{"formula": "single interstitial B atom in a-Ni₅₀Zr₅₀", "case": "geometry-optimized from the largest cavities, site average", "xc": "r²SCAN", "remark": "not checked against measurements; a learned potential made the glass", "solution energy (against bulk B) [eV]": -1.01, "solution energy at the easiest hop's saddle (against bulk B) [eV]": -0.12}
{"formula": "AlIr", "sg": "Pm-3m, no. 221", "case": "substitutional platinum on the aluminum site", "xc": "r²SCAN", "remark": "not checked against measurements; the ideal crystal is unstable in this method; may not be converged with the cell's size", "solution energy (against bulk Pt and bulk Al) [eV]": 2.86}
{"formula": "TaN", "sg": "P-62m, no. 189", "case": "bromine at an interstitial site, ground-state site, kick-out geometry with Br on the N site, Br neighbors: 5 Ta and 4 N, matrix N shifted off-lattice, Br source: HBr, by-product: H₂", "xc": "r²SCAN", "remark": "not checked against measurements; the small cell strains the interstitial, raising its energy", "solution energy (without zero-point energy) [eV]": 9.63, "solution energy (with zero-point energy) [eV]": 9.65}
{"formula": "methyl-terminated OSG (SiCOH) with Me/Si = 1.0 (Si₂₂C₂₂O₃₃H₆₆ cell)", "case": "one Kr atom, most stable location in one simulation box, center-to-nearest-atom distance in undisturbed glass: 2.41 Å, shortest contact: Kr···H 2.82 Å", "xc": "rev-vdW-DF2 on r²SCAN+rVV10 geometries", "remark": "not checked against measurements; the glass is a bond-switching model", "solution energy (from the free gas, negative if bound) [eV]": -0.14}
{"formula": "Ta₅N₆", "sg": "P6₃/mcm, no. 193", "case": "substitutional ruthenium on the nitrogen site", "xc": "r²SCAN", "remark": "not checked against measurements; the ideal crystal is unstable in this method", "solution energy (against bulk Ru and N2) [eV]": 4.27}
{"formula": "ZrSi2", "sg": "Cmcm", "case": "Li on Si's site, the lowest of the inequivalent sites, rich limits set by the pure elements or spontaneous vacancies, ignoring other compounds", "xc": "RPBE on r²SCAN geometries", "remark": "not checked against measurements", "solution energy (Zr-rich, Li from bulk Li) [eV]": -0.51, "solution energy (Si-rich, Li from bulk Li) [eV]": 0.32}
{"formula": "AlRh", "sg": "Pm-3m, no. 221", "case": "phosphorus at an interstitial site, lowest-energy site, P coordinated by 2 Al and 4 Rh, relative to gas-phase P2", "xc": "r²SCAN+rVV10 on rescaled r²SCAN geometries", "remark": "not checked against measurements; the small cell strains the interstitial, raising its energy", "solution energy (without zero-point energy) [eV]": 4.84, "solution energy (with zero-point energy from r2SCAN) [eV]": 4.90}
{"formula": "Mo3Si", "sg": "Pm-3n", "case": "Pt on Si's site, rich limits set by the pure elements or spontaneous vacancies, ignoring other compounds", "xc": "optB86b-vdW on r²SCAN geometries", "remark": "not checked against measurements", "solution energy (Mo-rich, Pt from bulk Pt) [eV]": -0.46, "solution energy (Si-rich, Pt from bulk Pt) [eV]": 0.77}
{"formula": "V", "sg": "Im-3m", "case": "Cl trapped at a vacancy, Cl next to 10 V, including the vacancy's formation, Cl taken from HCl with release of H2", "xc": "RPBE on rescaled r²SCAN geometries", "remark": "not checked against measurements; run without spin, though r2SCAN would give the crystal moments", "solution energy (without zero-point energy) [eV]": 2.41, "solution energy (with zero-point energy from r2SCAN) [eV]": 2.40}
{"formula": "TiB₂", "sg": "P6/mmm, no. 191", "case": "V_Ti–Cl complex, 6 B and 2 Ti around Cl, counting Ti vacancy formation relative to pure Ti, Cl supplied by HCl with loss of H₂", "xc": "PBEsol on rescaled r²SCAN geometries", "remark": "not checked against measurements", "solution energy (without zero-point energy) [eV]": 10.98, "solution energy (with zero-point energy from r2SCAN) [eV]": 10.98}
{"formula": "NiSi", "sg": "Pnma, no. 62", "case": "V_Si–O complex, O coordinated by 1 Si and 3 Ni, vacancy formation energy included, O referenced to O₂ gas and removed Si to elemental Si", "xc": "r²SCAN+rVV10 on rescaled r²SCAN geometries", "remark": "not checked against measurements", "solution energy (without zero-point energy) [eV]": 0.62, "solution energy (with zero-point energy from r2SCAN) [eV]": 0.65}
{"formula": "single interstitial Sr atom in a-AlN", "case": "q = 0, average of the lowest-energy sites of the cells", "xc": "r²SCAN", "remark": "not checked against measurements; a learned potential made the glass; the glass settled further in some cells", "solution energy (against bulk Sr) [eV]": 1.13, "solution energy (against a free Sr atom) [eV]": -0.69}
{"formula": "NbC", "sg": "Fm-3m, no. 225", "case": "beryllium at an interstitial site", "xc": "RPBE on r²SCAN geometries", "remark": "not checked against measurements; the ideal crystal is unstable in this method", "solution energy (against bulk Be) [eV]": 2.76}
{"formula": "Al₂Au", "sg": "Fm-3m, no. 225", "case": "substitutional manganese on the gold site", "xc": "optB86b-vdW on r²SCAN geometries", "remark": "not checked against measurements", "solution energy (against bulk Mn and bulk Au) [eV]": 1.90}
{"formula": "AlV₂C", "sg": "P6₃/mmc, no. 194", "case": "silver at an interstitial site", "xc": "optB86b-vdW on r²SCAN geometries", "remark": "not checked against measurements", "solution energy (against bulk Ag) [eV]": 3.69}
{"formula": "RuSi", "sg": "Pm-3m, no. 221", "case": "substitutional osmium on the ruthenium site, element-rich limits at μi = μi(pure element) or where a vacancy formation energy reaches zero, other compounds neglected", "xc": "optB86b-vdW on r²SCAN geometries", "remark": "not checked against measurements", "solution energy (Ru-rich, Os from bulk Os) [eV]": 0.03, "solution energy (Si-rich, Os from bulk Os) [eV]": -0.58}
{"formula": "Nb dissolved interstitially in amorphous silicon nitride SiN:H with 20% H", "case": "charge q = +4, EF − E_VBM = Eg/2, mean of the per-cell minimum-energy sites", "xc": "r²SCAN", "remark": "not checked against measurements; the glass is a bond-switching model; the guest binds to a flaw of the glass in some cells", "solution energy (against bulk Nb) [eV]": 6.53, "solution energy (against a free Nb atom) [eV]": 0.11}
{"formula": "MoN", "sg": "Pnma", "case": "In on Mo's site", "xc": "r²SCAN", "remark": "not checked against measurements; the perfect host can distort, which makes this less sure", "solution energy (against bulk In and bulk Mo) [eV]": 3.21}
{"formula": "Ti2AlC", "sg": "P63/mmc", "case": "interstitial He, most stable site, He next to 2 Ti and 3 Al, He taken from He gas", "xc": "RPBE on rescaled r²SCAN geometries", "remark": "not checked against measurements", "solution energy (without zero-point energy) [eV]": 2.56, "solution energy (with zero-point energy from r2SCAN) [eV]": 2.63}
{"formula": "AlMo₃", "sg": "Pm-3n, no. 223", "case": "substitutional antimony on the molybdenum site", "xc": "optB86b-vdW on r²SCAN geometries", "remark": "not checked against measurements", "solution energy (against bulk Sb and bulk Mo) [eV]": 2.52}
{"formula": "NbB₂", "sg": "P6/mmm, no. 191", "case": "chlorine at an interstitial site, most stable configuration, Cl chemical potential from HCl (reactant) and H₂ (product)", "xc": "r²SCAN+rVV10 on rescaled r²SCAN geometries", "remark": "not checked against measurements; the real crystal is probably full of vacancies, unlike this ideal one; the small cell strains the interstitial, raising its energy", "solution energy (without zero-point energy) [eV]": 12.10, "solution energy (with zero-point energy from r2SCAN) [eV]": 12.13}
{"formula": "ScAl₃", "sg": "Pm-3m, no. 221", "case": "substitutional rhenium on the aluminum site", "xc": "RPBE on r²SCAN geometries", "remark": "not checked against measurements", "solution energy (against bulk Re and bulk Al) [eV]": 0.51}
{"formula": "ZrC", "sg": "Fm-3m, no. 225", "case": "rhenium at an interstitial site", "xc": "RPBE on r²SCAN geometries", "remark": "not checked against measurements", "solution energy (against bulk Re) [eV]": 8.48}
{"formula": "WC", "sg": "P-6m2, no. 187", "case": "substitutional zinc on the carbon site", "xc": "r²SCAN", "remark": "not checked against measurements", "solution energy (against bulk Zn and diamond) [eV]": 6.94}